In experiments on Lu3Fe5O12 (Ia-3d), the saturation moment per atom is 0.254 μB (garnet, 0 K). Calculations on Lu3Fe5O12 in Ia-3d with r²SCAN+U yield a net moment of 0.25 μB/atom.
Calculations on TcCoNa₂O₄ in P2/m, No. 10 with r²SCAN+U yield a net moment of 0.00 μB/atom.
Calculations on HgBa in Pm-3m, No. 221 with r²SCAN yield a net moment of 0.00 μB/atom.
With r²SCAN, we obtain for SrZnOsO5 in C2/c (remark: the magnetic order is undecided) a net moment of 0.25 μB/atom.
With r²SCAN, we obtain for Ba2IBrF2 in P4/nmm a net moment of 0.00 μB/atom.
With r²SCAN+U, we obtain for CeNiCl6 in R-3 (remark: the magnetic order is undecided) a net moment of 0.25 μB/atom.
With r²SCAN, we obtain for iron telluride in P4₂/mmc, No. 131 a net moment of 0.00 μB/atom.
Calculations on CaC2O4Cl2 in Fdd2 with GGA-PBE yield a net moment of 0.00 μB/atom.
With r²SCAN, we obtain for VPdLiO₄ in Imma, No. 74 a net moment of 0.00 μB/atom.
With r²SCAN+rVV10, we obtain for Zn₂NCl in P-4m2, No. 115 a net moment of 0.00 μB/atom.
With r²SCAN+rVV10, we obtain for La₂RbI₅ in I4/mcm, No. 140 a net moment of 0.00 μB/atom.
Calculations on CuGeSeI in P3m1, No. 156 with r²SCAN+rVV10 yield a net moment of 0.00 μB/atom.
Calculations on Ta₂CaS₄ in Pnnm, No. 58 with r²SCAN yield a net moment of 0.00 μB/atom.
Calculations on Ni₃Rb₂Se₄ in Fmmm, No. 69 with r²SCAN+rVV10 yield a net moment of 0.00 μB/atom.
Calculations on SnCaSr₂S₄ in P2/m, No. 10 with r²SCAN+rVV10 yield a net moment of 0.00 μB/atom.
With r²SCAN+U, we obtain for manganese hexafluorozirconate in R-3, No. 148 a net moment of 0.00 μB/atom.
With GGA-PBE, we obtain for quadruple perovskite V₄Cu₃CaO₁₂ a net moment of 0.03 μB/atom.
With LAK, we obtain for ordered Na₀.₅Li₂.₅P in P4/mmm, No. 123 a net moment of 0.00 μB/atom.
With r²SCAN, we obtain for Mn4TaS8 in P1 (remark: the magnetic order is undecided) a net moment of 0.69 μB/atom.
With GGA-PBE, we obtain for CrMn₂O₆ in P4₂/mnm, No. 136 a net moment of 0.22 μB/atom.
Calculations on Cu₄SiO₄ in I-4m2, No. 119 with r²SCAN yield a net moment of 0.00 μB/atom.
With HSE, we obtain for Hf₂O₆Se in P2₁/c, No. 14 a net moment of 0.00 μB/atom.
With r²SCAN, we obtain for AlGaCa in P-6m2, No. 187 a net moment of 0.00 μB/atom.
Calculations on SrRb₂Br₄ in I4/mmm, No. 139 with r²SCAN+rVV10 yield a net moment of 0.00 μB/atom.